DFT results

| crystal | space group | method | result | expt. |
|---|---|---|---|---|
| Hf3CoN | Cmcm | r2SCAN | density of states at the Fermi level 0.35 per eV per atom | - |
| SnP2Se6 | R3 | r2SCAN+rVV10 | energy offset between the first and second valence bands 0.13 eV | - |
| BaMgRhIn3 | Pmma | r2SCAN | average volume per atom 25.2 Å^3/atom | - |
| TiVO4 | C2/m | r2SCAN+U | fully spin-polarised energy range at the top of the valence band 2.05 eV; E_CBM(opposite spin) − E_CBM 0.36 eV | - |
| KAg2MoBr8 | P-1 | r2SCAN+U+rVV10 | principal component of the electric field gradient at the molybdenum site 5.72 ×10²¹ V/m²; EFG asymmetry (Mo) 0.38; abs(CQ) for Mo 3.04 MHz; highest nuclear quadrupole resonance frequency of molybdenum 0.888 MHz | - |
| CaPb3Br8 | R-3m | r2SCAN shifted to the HSE06 gap+SOC | threshold energy for direct absorption of 1 per micrometer 2.96 eV; calculated absorption onset relative to the band gap 0.08 eV; threshold energy for direct absorption of 10 per micrometer 3.53 eV; direct absorption coefficient at 589 nm 0.00 per μm; theoretical maximum power conversion efficiency of a 0.5 μm thick solar cell from direct absorption 4.9 % | - |
| Sr3MnHf2O9 | P-3m1 | r2SCAN+U | avg. Bader vol. (Sr) 16.3 Å3; avg. Bader vol. (Mn) 6.5 Å3; avg. Bader vol. (Hf) 9.5 Å3; avg. Bader vol. (O) 13.1 Å3 | - |
| Ca3Rh2Bi3 | Cmcm | r2SCAN+rVV10 | absorption cross section per unit volume of a small sphere in water from 400 to 700 nm 19 μm²/μm³; absorption cross section per unit volume of a small sphere in water from 700 to 1350 nm 7.8 μm²/μm³ | - |
| Ag5Au2Te4 | C2/m | r2SCAN+rVV10 | shortest Ag–Te bond length 2.74 Å; shortest Au–Te bond length 2.76 Å; shortest Ag–Au bond length 2.86 Å | - |
| NaGe2O2(AsO4) | C2/c | r2SCAN | E_hull 51 meV atom⁻¹; cohesive energy 4.57 eV atom⁻¹; ρ_calc 4.41 g/cc | - |
| CeZnSbO | P4/nmm | r2SCAN | shortest Ce–O bond length 2.38 Å; shortest Zn–Sb bond length 2.71 Å | - |
| PdGa2I8 | C2/m | r2SCAN+rVV10 | ratio of bulk to shear moduli (K/G) 1.74; longitudinal sound velocity vL 1.95 km/s; transverse sound velocity 1.11 km/s; Debye-averaged speed of sound 1.23 km/s; Debye temperature (ΘD) 108 K; amorphous limit of the lattice thermal conductivity 0.20 W/mK | - |
| K2SrNpS4 | P2/m | r2SCAN+rVV10 | mh* (∥ a) 0.96 m₀; hole effective mass along [010] 5.0 m₀; hole effective mass mh* normal to the (001) plane 13 m₀ | - |
| Ca2UO5 | P21/c | r2SCAN | 6d-projected electron count per U site in the occupied bands 1.7; mean energy of the filled uranium 6d states measured from the valence band edge -3.13 eV; 5f-projected electron count per U site in the occupied bands 2.5; mean energy of the filled uranium 5f states measured from the valence band edge -1.70 eV; 2p-projected electron count per O site in the occupied bands 4.8; mean energy of the filled oxygen 2p states measured from the valence band edge -1.91 eV | - |
| MoSi | P213 | r2SCAN | shortest Mo–Si bond length 2.43 Å | - |
| Rb2Na2IrO4 | P2_1/c | r2SCAN | stiffness coefficient c11 71.0 GPa; stiffness coefficient c12 35.7 GPa; stiffness coefficient c13 42.8 GPa; stiffness coefficient c22 61.7 GPa; stiffness coefficient c23 39.9 GPa; stiffness coefficient c33 66.7 GPa | - |
| ZnSO4 | Pmn21 | r2SCAN | E_hull 29 meV atom⁻¹; cohesive energy 4.17 eV atom⁻¹; ρ_calc 4.18 g/cc | ZnSO4 (Pnma): cohesive energy = 2389 kJ/mol (enthalpy of atomisation at 298.15 K), density = 3.8 g/cm³ |
| Na2ReF6 | P42/mnm | r2SCAN | electron band mass 44.00 m₀ | - |
| Tb9Sb5O5 | P4/n | r2SCAN | electronic density of states N(EF) with SO coupling 0.23 per eV per atom | - |
| Ta4W5 | P-3m1 | r2SCAN | stiffness coefficient c11 370 GPa; stiffness coefficient c12 219 GPa; stiffness coefficient c13 198 GPa; stiffness coefficient c33 408 GPa; stiffness coefficient c44 103 GPa; stiffness coefficient c14 17.0 GPa | - |
| Gd2AlGe2 | C2/c | r2SCAN | shortest Al–Ge bond length 2.63 Å; shortest Gd–Ge bond length 3.05 Å | - |
| Ba2Au2Bi | Immm | r2SCAN+rVV10 | ρλ product along the least favorable axis 61.4 ×10⁻¹⁶ Ω m² | - |
| Y2Au3Ga4Al | P-4m2 | r2SCAN | stiffness coefficient c11 149 GPa; stiffness coefficient c12 67.0 GPa; stiffness coefficient c13 93.8 GPa; stiffness coefficient c33 164 GPa; stiffness coefficient c44 40.9 GPa; stiffness coefficient c66 42.1 GPa | - |
| MnCu6Au2 | C2/m | r2SCAN | ωp 5.53 eV; RMS Fermi velocity 6.92 ×10⁵ m/s; ρ0 × λ 11.7 ×10⁻¹⁶ Ω m²; minimum unscreened plasma frequency 5.12 eV; maximum Drude plasma frequency 5.77 eV; resistivity–mean free path product along the best axis 10.8 ×10⁻¹⁶ Ω m² | - |